Simulation summary

Q: What does r2SCAN+rVV10 give for Cu/Cu(100), single adatom at a close-packed step with alternating Cu and Sb edge atoms (remark: this method missed its lab check on metal adatoms; the adatom is metastable, as it's lower once it enters or rearranges the surface; the added element's arrangement is assumed)?
A: The adsorption energy at the base of the step, with respect to an isolated atom (negative means binding) is -3.704 eV.

Task: estimate the r2SCAN+rVV10 result for a lone rhodium adatom at an A step on Rh(111) whose edge has bismuth in every second site (remark: this method missed its lab check on metal adatoms; the adatom is metastable, as it's lower once it enters or rearranges the surface; the slab's magnetism may be an artefact; the added element's arrangement is assumed).
Answer: adsorption energy at the base of the step, with respect to an isolated atom (negative means binding) -5.058 eV

Q: What does RPBE give for an isolated Ir adatom at an Ag-alloyed B-type step edge on Ir(111) (Ag in alternate edge sites) (remark: the same calculation in r2SCAN+rVV10 missed its lab check on metal adatoms; the adatom is metastable, as it's lower once it enters or rearranges the surface; the added element's arrangement is assumed)?
A: The adsorption energy at the base of the step, with respect to an isolated atom (negative means binding) is -5.545 eV.